Calculated properties

Formula	System	Method	Remark	Effective electron correlation energy (U) [eV]
hole-induced peroxide defect in amorphous InGaZnO4 (self-trapped holes, net charge +2)	on atoms within a few Å of an O site at the top of the valence band, originally bonded to Zn at 1.91 Å, In at 2.04 Å, In at 2.10 Å	DFT-r2SCAN	a learned potential made the glass; not checked against measurements, and a related check on crystals missed; a single hole may be bound too weakly; one site in one model	-0.01